Calculated properties

A neutral rubidium self-interstitial in RbGeSbBr₆ [P312] (calculated in a cell of 27 atoms) was studied in MS1 (remark: doubtful: the cell's symmetry or starting geometry may have kept it from a lower structure), where its maximum spin magnetic moment on a single atom equals 0.306 μB.
Within MS1, a substitutional bismuth impurity at the tin site (site 6 of 7) in Sn₇Ge₂Si₅ [Imm2] (sublattice concentration 1/14) is found to have a density of states N(E) averaged over approximately EF ± 0.4 eV of 0.205 states/eV per atom.
The (11-20) surface of CsHSe [R3m] (8.4 Å film) was studied in PET-OMat-S (machine-learned potential), where its specific surface energy equals 0.1 J/m².
The (010) surface of scandium sesquitelluride [C2/m] (d_slab = 18.2 Å) was studied in MS1, where its CBM depth below vacuum equals 4.3 eV.
ordered CaZn₂In₀.₅Ga₁.₅ [P-4m2] was studied in SG4, where its density of states N(E) averaged over approximately EF ± 0.4 eV equals 0.332 states/eV per atom.
Within PET-OMAD-S (machine-learned potential), the (100) surface of TiPt3 [I4/mmm] (7.8 Å film) is found to have a specific surface energy of 2.4 J/m².
Within HSE06+D3(BJ), a sheet of HfSeTe [C2/m] (2 layers) (remark: doubtful: this k-mesh is coarse for a metal) is found to have an ionisation energy of 5.2 eV.
KRhF6 [R-3] was studied in SevenNet-l3i5 (machine-learned potential), where its formation enthalpy equals -1.9 eV per atom.